{"formula": "In3Ga3B2As8", "sg": "Pm", "case": "Mg substituting for In (site 1 of 3), 1 in 6", "xc": "LDA", "remark": "doubtful: it includes the strain energy of another functional's geometry", "substitutional energy [eV]": -0.4}